Task: estimate the DFT-PBEsol result for a neutral native C interstitial (Cᵢ) in Hf₄Cr₂CN₅ (P3̄m1) (48-atom cell).
Answer: largest shift of a host atom 0.664 Å

Task: estimate the r2SCAN+D3(BJ) result for Sb substituting for S (site 1 of 3) in In5Ga3Se5S3 (P3m1) (1 in 9).
Answer: calculated widest gap near the Fermi level 0.443 eV and calculated gap between filled and empty levels 0.061 eV

Task: estimate the PET-OMat-S (machine-learned potential) result for PdNi2Sn (P4/mmm).
Answer: shear modulus (Hill average) 63.31 GPa, Young's modulus (Hill average) 167.6 GPa, elastic constant C11 226.1 GPa, elastic constant C12 121.4 GPa, elastic constant C13 130.7 GPa and elastic constant C33 205.3 GPa

Q: What does DFT-r2SCAN give for a neutral Se-on-Te antisite in CsRbTeSe (P3m1) (36-atom cell)?
A: The calculated widest gap near the Fermi level is 0.858 eV and the calculated gap between filled and empty levels is 0.858 eV.